Computed values

RPBE run on Y impurity at the bcc-Mo Σ11(332)[11̄0] STGB, Γ = 1/0.93 atoms/nm² (remark: the same calculation in r2SCAN missed its lab check) finished: segregation energy at the most stable site, relative to a substitutional site in bulk Mo (negative = favorable segregation) = -1.42 eV